First-principles data

amorphous InGaZnO4, Zn atom (bonded to 4 O; 2.25 Å from the defect) at an O vacancy (charge +2; the missing O was bonded to 3 In and 1 Zn; nearest metals In at 2.1 Å, Zn at 2.2 Å, In at 2.4 Å, In at 2.9 Å and Ga at 3.0 Å)
functional: HSE06 on r2SCAN geometries
remark: such values missed their lab check; a learned potential made the glass
quadrupole coupling C_Q of ⁶⁷Zn: 24.5 MHz